DFT results

When Na2SrCuF7 (Cmmm) is calculated with r²SCAN, the largest atom-resolved magnetic moment is 1.16 Bohr magnetons, the μ_0M_s is 0.00 T and the magnetic energy difference ΔE = E_other − EFM (lowest-energy other order) is -171 meV per magnetic atom.